Calculated properties

aminated monoclinic HfO2(001), with 3.8 bridging NH2 and 3.8 bridging OH per nm², then modified (added HF: 0.9 per nm²), recoil ejection of Hf(NH3) from the surface, Hf(NH3) given 19.27 eV along the outward surface normal as one unit, bound by 5 Hf-O and 1 Hf-F bonds, Hf 2.72 Å beneath the top atom, 1.06 nm² cell, T = 0 K, one MD run, leaving fragment counted as the kicked atoms and any ligands that stayed on them, without those that detached by r²SCAN molecular dynamics (remark: may be off, as the trajectory didn't conserve energy well) => kinetic energy of the departing fragment along the normal (at 11.8 fs) 17.52 eV, kinetic energy of the departing fragment along the normal (at 25.3 fs) 14.35 eV, kinetic energy of the departing fragment along the normal (at 38.8 fs) 11.27 eV, kinetic energy of the departing fragment along the normal (at 55.3 fs) 7.99 eV, kinetic energy of the departing fragment along the normal (at 74.8 fs) 5.25 eV, kinetic energy of the departing fragment along the normal (at 98.8 fs) 3.24 eV